First-principles data

NaLuSeS (R3m); r²SCAN; volume per atom 23 A^3/atom